Simulation summary

According to r²SCAN, recoil-free γ-ray resonance absorption by iridium-193 in La5Ir2Au [I4/mcm] has a quadrupolar splitting for Ir of -1.81 mm/s, a Vzz(Ir) of -10.8 ×10²¹ V/m² and an electric field gradient asymmetry η at the iridium nucleus of 0.75.
According to r²SCAN, recoil-free γ-ray resonance absorption by gold-197 in SrAuIn [P-6m2] has a quadrupolar splitting for Au of 3.84 mm/s, a Vzz(Au) of 36.2 ×10²¹ V/m² and an electric field gradient asymmetry η at the gold nucleus of 0.00.
At the r²SCAN level, the 197Au Mössbauer spectrum of CaAuZnGa2 [Imm2] shows a quadrupolar splitting for Au of -1.44 mm/s, a Vzz(Au) of -12.4 ×10²¹ V/m² and an electric field gradient asymmetry η at the gold nucleus of 0.76.
At the r²SCAN level, recoil-free γ-ray resonance absorption by iridium-193 in Ir2AgZn3 [Cmmm] shows a quadrupolar splitting for Ir of -0.87 mm/s, a Vzz(Ir) of -5.62 ×10²¹ V/m² and an electric field gradient asymmetry η at the iridium nucleus of 0.12.
At the r²SCAN level, recoil-free γ-ray resonance absorption by gold-197 in Mg4AuSn [Pnma] shows a quadrupolar splitting for Au of 2.11 mm/s, a Vzz(Au) of 19.7 ×10²¹ V/m² and an electric field gradient asymmetry η at the gold nucleus of 0.24.
At the r²SCAN level, recoil-free γ-ray resonance absorption by gold-197 in Mn4Au2CN [P-3m1] shows a quadrupolar splitting for Au of -0.96 mm/s, a Vzz(Au) of -8.25 ×10²¹ V/m² and an electric field gradient asymmetry η at the gold nucleus of 0.79.
According to r²SCAN, recoil-free γ-ray resonance absorption by iridium-193 in IrPd4In5 [P4/mmm] has a quadrupolar splitting for Ir of 0.05 mm/s.
At the r²SCAN level, recoil-free γ-ray resonance absorption by gold-197 in Cu6Au2Zn [C2/m] shows a quadrupolar splitting for Au of -1.88 mm/s, a Vzz(Au) of -17.4 ×10²¹ V/m² and an electric field gradient asymmetry η at the gold nucleus of 0.33.
According to r²SCAN, recoil-free γ-ray resonance absorption by iridium-193 in Rh2IrPt6 [P-1] has a quadrupolar splitting for Ir of 0.13 mm/s, a Vzz(Ir) of 0.81 ×10²¹ V/m² and an electric field gradient asymmetry η at the iridium nucleus of 0.54.
According to r²SCAN, the 193Ir Mössbauer spectrum of FeRh5Ir2 [I4/mmm] has a quadrupolar splitting for Ir of 0.22 mm/s, a Vzz(Ir) of 1.41 ×10²¹ V/m² and an electric field gradient asymmetry η at the iridium nucleus of 0.00.
At the r2SCAN+rVV10 level, the 197Au Mössbauer spectrum of LiAg2AuBr6 [P1] shows a quadrupolar splitting for Au of -0.59 mm/s, a Vzz(Au) of -5.26 ×10²¹ V/m² and an electric field gradient asymmetry η at the gold nucleus of 0.58.
According to r²SCAN, recoil-free γ-ray resonance absorption by iridium-193 in RhIrPd2 [R3m] has a quadrupolar splitting for Ir of 1.07 mm/s, a Vzz(Ir) of 6.93 ×10²¹ V/m² and an electric field gradient asymmetry η at the iridium nucleus of 0.00.
At the r2SCAN+rVV10 level, the 197Au Mössbauer spectrum of Ba3AuAs [C2/m] shows a quadrupolar splitting for Au of 1.37 mm/s, a Vzz(Au) of 13.0 ×10²¹ V/m² and an electric field gradient asymmetry η at the gold nucleus of 0.01.
According to r²SCAN, recoil-free γ-ray resonance absorption by iridium-193 in Hf2RhIrGe2 [Pmc2_1] has a quadrupolar splitting for Ir of -1.49 mm/s, a Vzz(Ir) of -8.74 ×10²¹ V/m² and an electric field gradient asymmetry η at the iridium nucleus of 0.83.
At the r²SCAN level, the 197Au Mössbauer spectrum of Y4Ru3Au [P4/mmm] shows a quadrupolar splitting for Au of 0.37 mm/s, a Vzz(Au) of 3.51 ×10²¹ V/m² and an electric field gradient asymmetry η at the gold nucleus of 0.00.
At the r²SCAN level, the 197Au Mössbauer spectrum of Ba2AgAu2 [P4/mbm] shows a quadrupolar splitting for Au of 1.68 mm/s, a Vzz(Au) of 15.8 ×10²¹ V/m² and an electric field gradient asymmetry η at the gold nucleus of 0.07.
At the r²SCAN level, recoil-free γ-ray resonance absorption by iridium-193 in Hf3IrN [Cmcm] shows a quadrupolar splitting for Ir of 6.56 mm/s, a Vzz(Ir) of 40.8 ×10²¹ V/m² and an electric field gradient asymmetry η at the iridium nucleus of 0.52.
At the r²SCAN level, the 193Ir Mössbauer spectrum of ScIrGe [P-62m] shows a quadrupolar splitting for Ir of 1.75 mm/s, a Vzz(Ir) of 11.3 ×10²¹ V/m² and an electric field gradient asymmetry η at the iridium nucleus of 0.16.
At the r²SCAN level, the 193Ir Mössbauer spectrum of Mg5IrAg4 [P4/mmm] shows a quadrupolar splitting for Ir of 1.35 mm/s, a Vzz(Ir) of 8.76 ×10²¹ V/m² and an electric field gradient asymmetry η at the iridium nucleus of 0.00.
According to r²SCAN, recoil-free γ-ray resonance absorption by gold-197 in Hf4AuSb [C2/m] has a quadrupolar splitting for Au of -2.95 mm/s, a Vzz(Au) of -24.5 ×10²¹ V/m² and an electric field gradient asymmetry η at the gold nucleus of 0.93.
At the r²SCAN level, recoil-free γ-ray resonance absorption by gold-197 in Au2AgAl [P4/mmm] shows a quadrupolar splitting for Au of 0.03 mm/s.
At the r²SCAN level, recoil-free γ-ray resonance absorption by iridium-193 in Y2RuIrZn [Imm2] shows a quadrupolar splitting for Ir of -4.47 mm/s, a Vzz(Ir) of -27.6 ×10²¹ V/m² and an electric field gradient asymmetry η at the iridium nucleus of 0.54.
According to r2SCAN+rVV10, the 197Au Mössbauer spectrum of Ba6AuP3 [P21/m] has a quadrupolar splitting for Au of 2.90 mm/s, a Vzz(Au) of 23.8 ×10²¹ V/m² and an electric field gradient asymmetry η at the gold nucleus of 0.99.
At the r²SCAN level, recoil-free γ-ray resonance absorption by gold-197 in TaPd4Au4 [I4/mmm] shows a quadrupolar splitting for Au of 0.77 mm/s, a Vzz(Au) of 7.08 ×10²¹ V/m² and an electric field gradient asymmetry η at the gold nucleus of 0.36.